Task: estimate the hybrid DFT (HSE06) result for Pb3SSe2 in C2/m, monoclinic.
Answer: calculated bandgap energy 0.68 eV

Task: estimate the hybrid DFT (HSE06) result for the (010) ThLi2K2S4 surface in C2/m, monoclinic (thickness t = 4.1 Å).
Answer: calculated bandgap energy 3.66 eV

Task: estimate the DD-r²SCANH result for MoKCs2Br6 in Fm-3m, cubic.
Answer: calculated bandgap energy 5.12 eV

Task: estimate the PBEsol+DMFT result for cobalt phosphosulfide in Pmn21, orthorhombic.
Answer: calculated bandgap energy 0.29 eV
Measurements on CoPS (pyrite-type derivative, tetragonal) find a band gap of 0.4 eV (298 K).